First-principles data

HSE06-D3(BJ)//r2SCAN+rVV10 gives the reaction AlCl2* + F* + SiCl4(g) → AlCl3* + SiFCl3(g) at a top Al atom (originally bonded to 2 O and 2 F) on amorphous Al2O3 with 7.2 F per nm² (1.11 nm² cell) (remark: not checked against measurements; a state may be metastable; one patch of a glass that a learned potential made; the surface is metastable, as it has a lower form) an energy of reaction for ligand uptake of 0.68 eV.

r2SCAN+rVV10 gives the reaction Hf(Me2amd)* + F* + H(Me2amd)(g) → Hf(Me2amd)2* + HF(g) (Me2amd = N,N'-dimethylacetamidinate) at a top Hf atom (originally bonded to 5 F and 1 O) on amorphous HfO2 with 6.7 F per nm² (1.19 nm² cell) (remark: not checked against measurements; a state may be metastable; crowded by its periodic images; one patch of a glass that a learned potential made; the surface is metastable, as it has a lower form) an energy of reaction for ligand uptake of 0.25 eV.